Ca3MgZn2N2As2 [Pm] (on the lattice of Ca3CdZn2N2As2) was studied in HSE06 hybrid DFT, where its calculated min. direct gap equals 1.213 eV and its median energy of optical transitions equals 4.761 eV. Sc2Cu2Al2InSn [Cmmm, orthorhombic] (+1.5% equibiaxial strain in (100)) was studied in HSE06 hybrid DFT, where its calculated band gap Eg equals 0.00 eV. Ta2WVS8 [Imm2, orthorhombic] was studied in r²SCAN+D3(BJ), where its heat of formation equals -1.12 eV per atom. As measured, BaCu2GeS4 (trigonal) has a density of 4.432 g/cm³ (single crystal, calculated from X-ray cell). BaCu2GeS4 [I222, orthorhombic] was studied in GGA-PBEsol, where its calculated density equals 4.413 g/cm^3, its average nearest-neighbor distance equals 2.311 angstrom, its unit-cell parameter a equals 6.157 angstrom, its lattice parameter b equals 7.151 angstrom, its c-axis length equals 7.953 angstrom and its average Cu-site bond length (5 nearest neighbors) equals 2.591 angstrom. Within DFT-LDA, CuMn2InS4 [I-42m, tetragonal] (lattice fixed to that of CuMn2InSe4) is found to have a net magnetic moment μ of 0.00 μB per atom. InAl4Sb2As3 [I-4m2, tetragonal] was studied in DFT-LDA (remark: without LO-TO splitting), where its highest phonon wavenumber at q = 0 (without LO–TO splitting) equals 364 1/cm. Within TPSS, PdIn6 [P4/mmm, tetragonal] (remark: doubtful: it includes the strain energy of another functional's geometry) is found to have a heat of formation of -0.10 eV per atom. Within r2SCAN meta-GGA, KCN5O2 [Cc] (remark: doubtful) is found to have a direction-averaged hole mass mh (harmonic mean) of 3.719 m₀.